{"formula": "Al2PSb", "sg": "P3m1", "xc": "MS2", "reciprocal of the direction-averaged inverse hole effective mass [m_e]": 0.294}
{"formula": "MgAg2In", "sg": "Fm-3m, #225", "xc": "DFT-PBE", "lattice parameter a [Å]": 6.770, "density ρ [g/cm3]": 7.598, "nearest-neighbor distance averaged over all atoms [Å]": 2.931, "distance from silver to the closest atom in its first coordination shell [Å]": 2.931, "longest Ag–X distance (X = first-shell neighbor) [Å]": 2.931}